DFT results

crystal & symmetry & system & experiment & theory & remark & result \\
\hline
FrNa$_2$SbS$_4$ & I$\bar{4}$2m & - & - & DSH & - & calculated width of the largest electronic gap close to E$_F$ 4.749 eV; calculated ε(lowest unoccupied) − ε(highest occupied) 4.749 eV \\
RbZn4P3 & R-3m & Si substituting for P (4-fold site), 1 in 12 & - & r²SCAN+D3(BJ) & doubtful: the moment doesn't fit the electron count, so bands are partly filled on this k-mesh & calculated width of the largest electronic gap close to E$_F$ 0.266 eV; calculated ε(lowest unoccupied) − ε(highest occupied) 0.000 eV \\
Sr3CaO4 & Pm-3m & - & - & optB86b-vdW & - & calculated width of the largest electronic gap close to E$_F$ 3.291 eV; calculated ε(lowest unoccupied) − ε(highest occupied) 3.291 eV \\
α-NiMoO4 & C2/m & Ga substituting for Ni (site 1 of 2), 1 in 4 & undoped NiMoO4 (C2/m): optical gap = 2.81 eV (powder, UV-Vis diffuse reflectance) & RS-DDH & - & calculated width of the largest electronic gap close to E$_F$ 2.773 eV; calculated ε(lowest unoccupied) − ε(highest occupied) 0.000 eV; M$_{tot}$ per cell 5 μ_B; highest spin moment of any atom 1.704 μ_B \\
ordered Sc$_{0.125}$In$_{0.375}$Ga$_{0.5}$N & Pm & arsenic incorporated on the nitrogen sublattice (site 8 of 8), substitution level 1/16 & - & HISS & - & calculated width of the largest electronic gap close to E$_F$ 2.007 eV; calculated ε(lowest unoccupied) − ε(highest occupied) 2.007 eV \\
stannite Cu2ZnSiTe4 & I-42m & Hg substituting for Cu, 25% Hg & undoped Cu2ZnSiTe4 (stannite, I-42m): band gap = 1.47 eV (300 K, direct) & HLE17 & - & calculated width of the largest electronic gap close to E$_F$ 0.245 eV; calculated ε(lowest unoccupied) − ε(highest occupied) 0.000 eV \\
CaB$_2$N$_3$H$_{13}$ & P2$_1$/c & carbon incorporated on the nitrogen sublattice (site 3 of 3), substitution level 1/12 & - & r²SCAN+D3(BJ) & doubtful & calculated width of the largest electronic gap close to E$_F$ 2.519 eV \\
ordered Hg$_{0.25}$Zn$_{0.75}$S & R3m & neutral mercury-on-zinc antisite defect (site 2 of 6), 48-atom simulation cell & - & B3LYP & - & calculated width of the largest electronic gap close to E$_F$ 1.661 eV; calculated ε(lowest unoccupied) − ε(highest occupied) 1.661 eV \\
BaScCuSe$_3$ & P2$_1$/m & antimony incorporated on the selenium sublattice (next to 1 Cu and 2 Sc), substitution level 1/12 & - & HSE06 & doubtful: a missing or small moment may come from starting with too little spin, or none & calculated width of the largest electronic gap close to E$_F$ 1.084 eV; calculated ε(lowest unoccupied) − ε(highest occupied) 0.000 eV \\
TlBr$_2$I & P6$_3$/mmc & chlorine incorporated on the iodine sublattice, substitution level 1/8 & - & PBEsol & - & calculated width of the largest electronic gap close to E$_F$ 1.463 eV; calculated ε(lowest unoccupied) − ε(highest occupied) 1.463 eV \\
ScGaAlN$_3$ & Cmc2$_1$ & neutral nitrogen vacancy (next to 2 Al and 2 Ga), 24-atom simulation cell & - & LAK & - & calculated width of the largest electronic gap close to E$_F$ 2.057 eV; calculated ε(lowest unoccupied) − ε(highest occupied) 0.000 eV \\
BaNiO3 (barium nickelate) & P6_3mc & Pt-on-Ni substitution (PtNi), 1-in-6 replacement & - & HSE06 & - & calculated width of the largest electronic gap close to E$_F$ 3.023 eV; calculated ε(lowest unoccupied) − ε(highest occupied) 3.023 eV \\
InGa$_4$AlP$_6$ & Pmm2 & neutral gallium vacancy (site 2 of 4), 24-atom simulation cell & - & PBEsol & - & calculated width of the largest electronic gap close to E$_F$ 1.096 eV; calculated ε(lowest unoccupied) − ε(highest occupied) 0.000 eV \\
MgCrP$_2$O$_7$ & C2 & - & - & PBEsol & doubtful & calculated width of the largest electronic gap close to E$_F$ 0.882 eV \\
ordered In$_{0.75}$Al$_{0.25}$P$_{0.5}$Sb$_{0.5}$ & Amm2 & neutral phosphorus-on-antimony antisite defect (next to 4 In), 32-atom simulation cell & - & r²SCANh & - & calculated width of the largest electronic gap close to E$_F$ 0.851 eV; calculated ε(lowest unoccupied) − ε(highest occupied) 0.851 eV \\
CdZn3S2Te2 & Pm & neutral S vacancy (next to 2 Cd and 2 Zn), 32-atom cell & - & r2SCAN & - & calculated width of the largest electronic gap close to E$_F$ 1.095 eV; calculated ε(lowest unoccupied) − ε(highest occupied) 1.095 eV \\
Cs$_2$PdH$_2$ & I4/mmm & barium incorporated on the cesium sublattice, substitution level 1/10 & - & optB88-vdW & - & calculated width of the largest electronic gap close to E$_F$ 1.334 eV; calculated ε(lowest unoccupied) − ε(highest occupied) 0.000 eV \\
seligmannite CuPbAsS$_3$ & - & neutral hydrogen in an interstitial position, 24-atom simulation cell & undoped CuPbAsS3 (orthorhombic, Pmn21): band gap = 1.31 eV & LDA & doubtful: a missing or small moment may come from starting with too little spin, or none & calculated width of the largest electronic gap close to E$_F$ 0.252 eV; calculated ε(lowest unoccupied) − ε(highest occupied) 0.000 eV \\
ScGeSbTe$_4$ & Cm & neutral scandium vacancy (site 2 of 2), 42-atom simulation cell & - & r²SCAN+SOC & - & calculated width of the largest electronic gap close to E$_F$ 0.265 eV; calculated ε(lowest unoccupied) − ε(highest occupied) 0.000 eV \\
Li2PdTeO6 & R3 & neutral O vacancy (site 1 of 2), 40-atom cell & - & HSE06 & - & calculated width of the largest electronic gap close to E$_F$ 2.066 eV; calculated ε(lowest unoccupied) − ε(highest occupied) 2.066 eV \\
ordered Cd$_{0.625}$Hg$_{0.375}$Se$_{0.75}$Te$_{0.25}$ & P1 & - & - & HSE06 & - & calculated width of the largest electronic gap close to E$_F$ 0.654 eV; calculated ε(lowest unoccupied) − ε(highest occupied) 0.654 eV \\
calcium titanate-type MgAl$_2$O$_4$ & - & - & - & HSE06 & - & calculated width of the largest electronic gap close to E$_F$ 7.109 eV; calculated ε(lowest unoccupied) − ε(highest occupied) 7.109 eV \\
Pb$_2$Bi$_2$Se$_5$ & P$\bar{3}$m1 & copper incorporated on the lead sublattice, substitution level 1/8 & - & HSE06 & doubtful: the k-mesh, or the interpolation on it, may be too coarse & calculated width of the largest electronic gap close to E$_F$ 0.948 eV \\
InB$_3$N$_4$ & P3m1 & neutral interstitial boron, 32-atom simulation cell & - & optB88-vdW & - & calculated width of the largest electronic gap close to E$_F$ 0.927 eV; calculated ε(lowest unoccupied) − ε(highest occupied) 0.000 eV \\